DFT results

Calculations on rhombohedral Zn4MgLa3 [R-3m, no. 166] with r²SCAN (remark: metallic, and in good metals electrons carry most of the heat) yield a Pugh's ratio B/G of 2.25, a longitudinal sound velocity of 3.62 km/s, a speed of sound (transverse waves) of 1.91 km/s, a v_m of 2.14 km/s, a Debye temperature (Θ_D) of 219 K and a glass limit of κ_lat of 0.49 W/m-K. Calculations on rhombohedral lithium chromate [R-3, no. 148] with r²SCAN yield a C11 of 70.9 GPa, a C12 of 42.5 GPa, a C13 of 31.9 GPa, a C33 of 98.3 GPa, a C44 of 16.4 GPa and a C14 of 0.6 GPa.